Simulation summary

When Li2CePaSe4 (space group P2/m) is calculated with r²SCAN, the net spin moment is 0.38 μB/atom.

We ran r²SCAN on SrPtNpO6 (space group P-31c) and found that its net spin moment is 0.11 μB/atom.

We ran r²SCAN+U+rVV10 on RbAgFeCl5 (space group C2/c) and found that its net spin moment is 0.00 μB/atom.

When MoCr5Ir6 (space group Immm) is calculated with r²SCAN, the net spin moment is 0.00 μB/atom.

We ran r²SCAN+U on PbCo(SeO3)2 (space group Pna21) and found that its net spin moment is 0.00 μB/atom.

We ran r²SCAN+U+rVV10 on Cs2LiNiI6 (space group P-3m1) and found that its net spin moment is 0.00 μB/atom.

When Mn7V5O16 (space group P21/c) is calculated with r²SCAN+U, the net spin moment is 0.00 μB/atom.

When BaOsO4I (space group C2/m) is calculated with r²SCAN+rVV10, the net spin moment is 0.00 μB/atom.